DFT results

Calculations on the recoil ejection of Hf from the surface of bare amorphous HfO2 (kick along the outward normal to the Hf atom, which has 5 Hf-O bonds to the surface and lies 1.85 Å below the highest atom, 1.19 nm² cell at 0 K, one trajectory after a recoil of 19.41 eV, the departing fragment being the kicked atoms with any ligands that hung on them, less any that have broken away) with r2SCAN molecular dynamics (remark: may be off, as the trajectory didn't conserve energy well; a learned potential made the glass) yield a restoring force on the departing fragment at 136.15 fs of 3.99 eV/Å, a restoring force on the departing fragment at 196.42 fs of -1.81 eV/Å and a restoring force on the departing fragment at 253.88 fs of 1.49 eV/Å.
Calculations on the etch step (*N)3SiF + HF(g) → (*N)2SiF2 + *NH (HF breaking the Si-N back bond, with a neighbouring group of the surface as the proton's relay) on a-Si3N4 surface at coverages of 4.3 nm⁻² for NH2 and 4.3 nm⁻² for NH (attack on the 1.78 Å bond of the Si with pre-reaction bonds to F (1.60 Å) and N (1.73, 1.76, 1.78 Å), in a cell of 1.16 nm²) with HSE06-D3(BJ)//r2SCAN+rVV10 (remark: one patch of a glass that a learned potential made; one site of one small amorphous model; the surface is metastable, as it has a lower form) yield a calculated electronic band gap of the thin slab prior to the step, with surface states included of 4.57 eV, a position of the slab's highest filled level prior to reaction, with the vacuum level set to zero of -5.57 eV and a slab conduction band minimum (CBM) including surface states, relative to vacuum, before reaction of -1.00 eV.
With DFT (PBEsol), we obtain for intergranular thorium diffusion along the Σ3(112)[1-10] symmetrical tilt boundary in fcc iridium (remark: the same calculation in r2SCAN missed its lab check) a substitutional thorium energy relative to the most stable thorium state there of 0.09 eV and a substitutional thorium–iridium vacancy pair energy relative to the most stable thorium state there of 0.00 eV.
With r2SCAN meta-GGA, we obtain for C substituting for O near the a-Al2O3/a-InGaZn4O7 interface (6.6 Å deep in a-InGaZn4O7, measured from interface 1) (remark: one site in one model; one charge is only metastable; the glass itself may hold the carrier; includes a wider rearrangement of the stack; the same calculation in HSE06 missed its lab check) a thermodynamic charge-state transition energy (+2/-2) measured from the valence band top of amorphous InGaZn4O7 of 1.71 eV, a thermodynamic charge-state transition energy (+1/0) measured from the valence band top of amorphous InGaZn4O7 of 1.38 eV and a thermodynamic charge-state transition energy (0/-1) measured from the valence band top of amorphous InGaZn4O7 of 1.64 eV.